Simulation summary

Within LDA + Landauer transport, Co at the Σ9 (114)[1-10] symmetric tilt grain boundary in fcc Ir (substituting for Ir, 3.19 solute atoms per nm²) (remark: the same calculation in r2SCAN missed its lab check on pure metals' clean boundaries; a lower structure may exist; the functionals differ widely on the added resistance; what a magnetic solute adds depends strongly on the functional; may not be converged) is found to have an added area-specific resistance vs. the undoped boundary of 0.012 fΩ m², an areal resistance of 0.551 fΩ m², a mean probability of electron backscattering at the interface of 53.3 % and an area-normalised Landauer conductance, G/A of 0.9676 ×10¹⁵ S/m².